Calculated properties

Within r2SCAN+D3(BJ), ZrTaCSn [P-3m1] is found to have a heat of formation of -0.68 eV/atom.
Hf5NbRh4 [P4/mmm] was studied in PBEsol (remark: without LO-TO splitting), where its ω<sub>max</sub>(Γ) equals 207 cm-1.